First-principles data

| compound | method | remark | gate insulator density ρ_ins [g/cm³] | optical dielectric constant of the insulator |
|---|---|---|---|---|
| amorphous Ti0.6Si0.4O2 on GaN | r²SCAN | a learned potential made the glass | 2.701 | 3.243 |
| GaN–amorphous Zr₀.₆Al₀.₄O₁.₃₁N₀.₃₃ interface | r²SCAN | a learned potential made the glass | 4.413 | 4.177 |
| SiGe–amorphous Si₀.₇Hf₀.₃O₂ interface | r²SCAN | a learned potential made the glass; this method failed its lab check | 3.711 | 2.463 |
| 1L MoTe₂–amorphous AlGaO₃ interface | r²SCAN | a learned potential made the glass; this method failed its lab check | 3.887 | 2.937 |
| 4H-SiC–amorphous Si₀.₇Nd₀.₃O₁.₈₅ interface | r²SCAN | a learned potential made the glass | 3.739 | 2.708 |
| amorphous Ho0.9Ga0.1O1.5 on 3C-SiC | r²SCAN | a learned potential made the glass; this method failed its lab check | 8.226 | 3.767 |
| 4H-SiC–amorphous Ti₀.₆Tb₀.₄O₁.₈ interface | r²SCAN | a learned potential made the glass | 5.376 | 4.337 |
| amorphous Al0.5Pr0.5O1.29N0.14 on 4H-SiC | r²SCAN | a learned potential made the glass | 5.043 | 3.699 |